Computed values

With DFT-r2SCAN, we obtain for Cs3Ag2ScF9 (space group #164) a Fermi-level density of states of 0.21 per eV per atom.
With r2SCAN+rVV10, we obtain for Na3Sr3Bi2Sb (space group #189) a conduction-band effective mass of 0.13 m₀.
Calculations on tellurium-I with r2SCAN+rVV10 shifted to the HSE06 gap yield a long-wavelength limit of the optical refractive index n_∞ of 5.37, an ε_∞ of 28.9, an index of refraction at 589 nm of 6.99, a birefringence Δn at long wavelengths of 1.193, a birefringence at 589 nm of 0.237 and an E_onset (direct absorption, α = 1/μm) of 0.68 eV. Measurements on it find a refractive index of 4.8 (single crystal, at 10600 nm, light polarisation listed as parallel, [100] acoustic wave), an electronic permittivity of 39.5 (trigonal, along c) and a size of the birefringence of 1.45 (single crystal).
Calculations on KBa3NpS6 (space group R-3c) with r2SCAN+rVV10 yield a K 3p orbital occupancy per atom of 6.0, an occupied K 3p band center relative to the valence band maximum of -13.04 eV, a Ba 5p orbital occupancy per atom of 6.0, an occupied Ba 5p band center relative to the valence band maximum of -12.29 eV, a Np 6d orbital occupancy per atom of 2.7 and a Np 5f orbital occupancy per atom of 3.9.
Calculations on RbNaOs2O8 (space group C2/m) with DFT-HSE06 yield a calculated band gap of 1.54 eV.
With DFT-r2SCAN, we obtain for technetium(IV) oxide (space group #14) a hole effective mass along [010] of 1.8 m₀, a m* of holes at 21° from the normal to (100) of 2.0 m₀ and a m_h at 21° to [001] of 2.8 m₀.
With r2SCAN+rVV10, we obtain for Rb2CdAsH (space group P21/m) a main component V_zz of the EFG tensor at H of 0.45 ×10²¹ V/m², a quadrupole asymmetry parameter for hydrogen of 0.07, an absolute value of the nuclear quadrupole coupling constant of hydrogen of 0.031 MHz and a highest pure quadrupole resonance frequency of hydrogen of 0.024 MHz.
Calculations on Ba2LaNpS6 (space group #14) with r2SCAN+rVV10 shifted to the HSE06 gap yield a refractive index along the b axis at 589 nm of 2.62, a refractive index at 589 nm in a direction 22° from the a axis of 2.70 and a refractive index (589 nm, 12° from c) of 2.80.
With r2SCAN+rVV10, we obtain for K3Np2HfS6 (space group #12) a mean atomic volume of 24.9 Å³ per atom.
With DFT-r2SCAN, we obtain for TiPt3Al (space group #15) a mean Bader basin volume V_Bader of Ti of 8.8 Å³, a mean Bader basin volume V_Bader of Pt of 20.1 Å³ and a mean Bader basin volume V_Bader of Al of 5.7 Å³.
Calculations on Ca3Ag8Au (space group R3m) with DFT-r2SCAN yield a Fermi-level density of states of 0.39 per eV per atom.
Calculations on La9In2Ga (space group #123) with DFT-r2SCAN yield an unscreened plasma frequency of 3.28 eV, an rms band velocity at the Fermi level of 3.20 ×10⁵ m/s, a product of electrical resistivity ρ and carrier mean free path λ of 16.4 ×10⁻¹⁶ Ω m², a minimum plasma energy ħω_p of 3.27 eV, a maximum plasma frequency of 3.29 eV and a ρ × λ (best axis) of 16.0 ×10⁻¹⁶ Ω m².